Calculated properties

The silver-hydrogen pair (Ag_{Si}–H_{i}) in silicon-I (charge -1, spin 1/2, about Cs symmetry, nucleus: Si with 3 Si at 2.32 to 2.36 Å and 1 Ag at 2.46 Å, with the most spin, mean of 2 alike) was studied in DFT-HSE06 (remark: not fully relaxed; the isotropic part lacks core polarization), where its ²⁹Si Fermi contact term equals -135 MHz and its anisotropic ²⁹Si hyperfine constant b (A∥ = a + 2b) equals -26.0 MHz.